Cd on Zr's site in monoclinic ZrO2 in P21/c (charge -1, spin 1/2, about C1 symmetry, nucleus: Zr with 7 O at 2.10 to 2.17 Å, 2.1 Å from the atom with the most spin) was studied in DD-PBE0 on HSE06 geometries (remark: this charge is never the stable one; the isotropic part lacks core polarization), where its axial ⁹¹Zr hyperfine coupling b (A∥ = a + 2b) equals -0.40 MHz.